Calculated properties

tetragonal Ti2SiGeO8 in I-4m2 by SevenNet-0 (machine-learned potential) (remark: without LO-TO splitting) -> highest optical phonon frequency at Γ 930 cm-1
tetragonal NiRuSc2 in P4/mmm by PBEsol (remark: without LO-TO splitting) -> highest optical phonon frequency at Γ 322 cm-1